Compound & Case & Functional & Remark & Log10 of the backward rate constant in s⁻¹ (300 °C, per site at unit coverages) \\
\hline
loss of one H atom from adsorbed BH3 to the Mo(110) surface, leaving BH2* and H*, at a chlorine precoverage of 5.3 atoms per nm² & lateral cell area: 1.12 nm² & harmonic transition-state theory on r2SCAN+rVV10//rev-vdW-DF2 & the same calculation in rev-vdW-DF2 missed its lab check on clean surfaces' barriers; the layer rearranges into a higher form than its reference, and a lower one may exist & 7.8 \\